With r²SCAN+rVV10, we obtain for Mg3TiSe5 (space group C2/c) a ρ of 4.45 g/cm3, an energy above the lowest-energy combination of other phases of 69 meV atom⁻¹ and an atomisation energy per atom of 4.00 eV per atom.
With DFT-r2SCAN, we obtain for HfMnNiZn2Ge4 (space group Amm2, No. 38) a ρ of 7.44 g/cm3, an energy above the lowest-energy combination of other phases of 60 meV atom⁻¹, an atomisation energy per atom of 3.89 eV per atom and an electronic density of states at the Fermi level N(EF) of 0.20 per eV per atom.
Calculations on Pt2In2Te5 (space group I4/mmm) with r²SCAN+rVV10 yield a ρ of 8.34 g/cm3, an energy above the lowest-energy combination of other phases of 332 meV atom⁻¹, an atomisation energy per atom of 3.46 eV per atom and an electronic density of states at the Fermi level N(EF) of 0.36 per eV per atom.
Calculations on Zn2AuInO4 (space group P63/mmc, No. 194) with DFT-r2SCAN yield a ρ of 7.96 g/cm3, an energy above the lowest-energy combination of other phases of 3 meV atom⁻¹ and an atomisation energy per atom of 3.93 eV per atom.